Computed values

Task: estimate the ωB97M-V without VV10//ωB97X-D3(BJ) result for gaseous Ti(OiPr)4 (name: tetraisopropoxotitanium (TTIP)) (remark: not checked against measurements).
Answer: mean electronic polarisability at zero frequency 30.3 Å³

Task: estimate the optB88-vdW//rev-vdW-DF2 result for the reaction cyclo[CH2CH2CH2CH2CH2CH]* → cyclo[CH2CH2CH2CH2CHCH]* + H* on Al-terminated Al3Ti(110) (remark: not checked against measurements).
Answer: reaction energy at infinite separation of the adsorbed species 0.41 eV